Formula  Symmetry  Case  Method  Remark  Result
a-SiO$_2$ slab with 4.1 surface OH per nm²  -  WCl5 adsorbed on a full inhibitor layer of bis(dimethylamino)dimethylsilane (bound by SiMe2(NMe2)2 + H* → SiC4H12N* + C2H7N; 2.1 per nm²), less one molecule per cell,, 1.45 nm² supercell, gas pressure 10 Pa  transition-state theory on optB88-vdW//r2SCAN+rVV10  not checked against measurements; a better pose may have been missed; one patch of a glass that a learned potential made; the reference layer relaxed to a lower form; the slab has a lower form; with estimated vibrations  log10 of the equilibrium fractional coverage of the molecular (non-dissociated) precursor state at 400 °C, ignoring its reactions -6.6
hydroxylated m-HfO$_2$($\bar{1}$11) with 2.3 terminal and 2.3 bridging OH groups per nm²  -  reaction O-Hf(NMe2)3* → O-HfH(NMe2)2* + MeN=CH2 (β-hydride elimination; following O-H* + Hf(NMe2)4 → O-Hf(NMe2)3* + HNMe2; the grafted Hf is bonded to two O of the surface), 1.31 nm² slab cell  r2SCAN+rVV10  not checked against measurements  ΔE$_{rxn}$ (separated products) 2.52 eV; reaction energy including product desorption, at the best site found 2.41 eV; reaction energy to the adsorbed products, before desorption 1.71 eV; desorption energy of the gaseous product 0.81 eV
β-Si3N4  P63/m  interstitial Ti, net spin 2 μB at charge 0 and 1 μB at charge -1, in a metastable form at charge -1  DFT-HSE06  one charge is never the lowest (negative U); such values missed their lab check  PL FWHM (0 K, hole capture, initial charge -1) 0.51 eV
reaction MoH2Cp2(g) + 10 HCOOH(g) → Mo(s) + 20 CO(g) + 16 H2(g)  -  -  CCSD(T) with measured sublimation enthalpies  -  change in enthalpy on reaction, ΔH, at 298 K 12.96 eV